Calculated properties

Task: estimate the the learned potential PET-MAD, at its own relaxed structure and not DFT's result for NaAlC [P4/nmm].
Answer: average atomic volume calculated with a machine-learning force field (MLFF) 13.50 A^3/atom, MLIP formation energy 0.056 eV per atom and energy relative to competing phases (MLIP) 177 meV per atom